Computed values

D022 Pd3In, Ti replacing Pd (site 2 of 2), substitution level 1/24 by r2SCAN => substitution energy -0.49 eV
TaIr2Cu in P4/mmm, Mo replacing Ta, substitution level 1/8 by r2SCAN => substitution energy 2.20 eV
YRh2Sn in I4/mmm, Ga substituting for Sn, 1 in 8 by HSE06 (remark: doubtful: it includes the strain energy of another functional's geometry) => substitution energy 0.07 eV
CaLaAl2Si2 in P-3m1, Na replacing Ca, substitution level 1/4 by r²SCAN+D3(BJ) => substitution energy 1.61 eV